DFT results

We ran r²SCAN on Zn substituting for Co (next to 4 Co and 8 Ni) in Co3Ni8 (C2/m) (16.7% Zn) and found that its near-Fermi-level density of states (DOS, window half-width ≈ 0.4 eV) is 0.976 states/eV per atom, its spin polarisation near the Fermi level is -70.42 %, its total magnetic moment per cell is 20.12 μB and its largest local spin magnetic moment μ_spin is 1.980 μB. We ran r2SCAN+D3(BJ)-ATM on TiAuZnAl (P2/m) and found that its near-Fermi-level density of states (DOS, window half-width ≈ 0.4 eV) is 0.545 states/eV per atom. We ran r²SCAN on a zirconium-on-yttrium substitution (next to 1 Sc, 8 Y and 4 Zn) in Y2ScZn (P4mm) (1 out of 16) and found that its near-Fermi-level density of states (DOS, window half-width ≈ 0.4 eV) is 1.170 states/eV per atom. We ran LDA on a neutral Rh vacancy in RhCoAl2 (Fm-3m) (32-atom cell) and found that its near-Fermi-level density of states (DOS, window half-width ≈ 0.4 eV) is 0.352 states/eV per atom. When Ba2Y4Se3S3 (C2/m) is calculated with r²SCAN, the near-Fermi-level density of states (DOS, window half-width ≈ 0.4 eV) is 0.393 states/eV per atom and the enthalpy of mixing ΔH_mix from the P-3m1 end members BaY2S3 and BaY2Se3 is 13.69 meV per atom. We ran r²SCAN on As substituting for Si in NpCo2Si2 (I4/mmm) (1 in 10) (remark: not the ground state; doubtful: the cells may be in different spin or electronic states, so their differences needn't come from the stated change) and found that its near-Fermi-level density of states (DOS, window half-width ≈ 0.4 eV) is 0.781 states/eV per atom, its spin polarisation near the Fermi level is 40.59 %, its total magnetic moment per cell is 19.74 μB and its largest local spin magnetic moment μ_spin is 3.588 μB. We ran PBEsol on Hf3Zr13W2P18 (C2) (long dopant–dopant distance) and found that its near-Fermi-level density of states (DOS, window half-width ≈ 0.4 eV) is 0.545 states/eV per atom. When a tungsten-on-tantalum substitution in Ta2RuCo5 (Cmmm) (1 out of 8) is calculated with OFR2, the near-Fermi-level density of states (DOS, window half-width ≈ 0.4 eV) is 0.999 states/eV per atom.